At the r²SCAN level, the C_Si defect in α-quartz silicon(IV) oxide (charge 0, C2 symmetry, local vibrational mode: the 5th highest of 6, in a phonon gap) (remark: its lab check passed, but had no case like this) shows a ¹²C→¹³C isotope shift of the harmonic frequency for the defect's C atom of -7.9 cm-1.

According to r²SCAN, the Cᵢ defect in 4H-carborundum (4H polytype, charge -2, C1 symmetry, local vibrational mode: the 2nd highest of 2) has a ¹²C→¹³C isotope shift of the harmonic frequency for the defect's C atom of -12.0 cm-1 and a harmonic frequency shift on substituting ¹³C for ¹²C at a neighbouring site 1.47 Å from the defect C atom of -16.8 cm-1.